unsupported 6-cation-layer HfO2 (100) slab cleaved from the antipolar Pbca phase, indices w.r.t. 10.0×5.2×5.0 Å cell, O swapped for 2 F on both sides, 2× per side per 26 Å²
functional: r2SCAN+rVV10
remark: not checked against measurements
average bond length of 2-fold coordinated surface F: 2.12 Å
average Bader charge of surface F_2c: -0.74 e
average bond length of 4-fold coordinated surface O: 2.19 Å
average Bader charge of surface O_4c: -1.33 e

free-standing Hf0.5Zr0.5O2 slab (parent phase: polar orthorhombic Pca21, orientation: (011), cation layers: 8), polar axis [001], Hf planes alternating with Zr planes, adsorbed F⁻ (positive face) and F on O sites (negative face), each at a coverage of 1 per 37 Å²
functional: r2SCAN+rVV10
remark: not checked against measurements
mean bond length of fluorine with 2 cation neighbours on the negatively polarised face: 2.20 Å
⟨q_Bader⟩ of F bound to 2 cations at the P− face: -0.79 e
mean bond length of oxygen with 2 cation neighbours on the negatively polarised face: 2.03 Å
⟨q_Bader⟩ of O bound to 2 cations at the P− face: -1.28 e
mean bond length of oxygen with 3 cation neighbours on the negatively polarised face: 2.11 Å
⟨q_Bader⟩ of O bound to 3 cations at the P− face: -1.31 e